Computed values

formula	symmetry	system	theory	remark	result
AuCuSi	F-43m	-	r2SCAN meta-GGA	-	cell length a 5.743 Å; crystal density 10.12 g/cc; mean nearest-neighbour distance 2.487 Å
ordered In₀.₂₅Ga₀.₂₅Al₀.₅N	Pmm2	-	r2SCAN meta-GGA	-	volume per atom 12 Å³ per atom
Ag2NaInBr4	P2/m	-	HSE06 hybrid DFT	-	volume per atom 28 Å³ per atom
Au₄CaSb₂	R-3m	-	r²SCAN+rVV10	-	density of states within about 0.2 eV of the Fermi energy 0.184 states/eV per atom
MnSnF₆	R-3	-	r2SCAN meta-GGA	not the ground state; without LO-TO splitting	highest optical phonon frequency at Γ 589 cm⁻¹
Zr₄CuAg	P4/mmm	on the lattice of Zr4AuAg	DFT (PBEsol)	-	ρλ along the c-axis 25.86 10⁻¹⁶ Ω m²
CdZrO₃	Pnma	-	DFT (PBEsol)	-	average electron effective mass 0.35 mₑ
Mn₂FeNi	Pmm2	at 2 GPa	MEAM (force field)	without LO-TO splitting	highest optical phonon frequency at Γ 257 cm⁻¹
Y₃Co₂Ga	P4/mmm	-	SevenNet-l3i5 (machine-learned potential)	-	volume per atom 20 Å³ per atom
PdLiIn2	Fm-3m	-	SCAN	-	volume per atom 17 Å³ per atom
BaLaCa2Pt	P4/mmm	-	DFT (PBEsol)	-	volume per atom 37 Å³ per atom
Na₂CdSTe	Cm	-	PET-OMat-S (machine-learned potential)	-	volume per atom 27 Å³ per atom